## HfRhIrPt (space group #47)
DFT-r2SCAN results
Hf 5d electron count per atom (filled states): 3.0
band center ε_5d − E_F of occupied Hf states: -3.36 eV
Rh 4d electron count per atom (filled states): 8.2
band center ε_4d − E_F of occupied Rh states: -2.75 eV
Ir 5d electron count per atom (filled states): 7.9
band center ε_5d − E_F of occupied Ir states: -2.92 eV

## La4PtPS2 (space group #10)
r2SCAN+rVV10 results
La 5d electron count per atom (filled states): 2.0
band center ε_5d − E_F of occupied La states: -2.89 eV
La 4f electron count per atom (filled states): 0.2
band center ε_4f − E_F of occupied La states: -2.67 eV
Pt 5d electron count per atom (filled states): 8.9
band center ε_5d − E_F of occupied Pt states: -3.58 eV

## Sc3Au2Hg3 (space group #189)
DFT-r2SCAN results
Sc 3d electron count per atom (filled states): 2.0
band center ε_3d − E_F of occupied Sc states: -2.16 eV
Au 5d electron count per atom (filled states): 9.6
band center ε_5d − E_F of occupied Au states: -5.40 eV
Hg 5d electron count per atom (filled states): 9.9
band center ε_5d − E_F of occupied Hg states: -7.71 eV

## BaPd5 (space group #191)
DFT-r2SCAN results
Ba 5p electron count per atom (filled states): 6.0
band center ε_5p − E_F of occupied Ba states: -12.70 eV
Pd 4d electron count per atom (filled states): 9.4
band center ε_4d − E_F of occupied Pd states: -2.34 eV